First-principles data

P on Si's site with added H near the interface of nitrided SiO2 on 4H-SiC(11-20), distance 2.2 Å from interface 1 into 4H-SiC | TASK (remark: one site in one model; shallow levels aren't counted; its depth differs with its charge) | stable charge with the Fermi level at the VBM of 4H-SiC: 2 e | stable charge with the Fermi level at the CBM of 4H-SiC: 0.00 e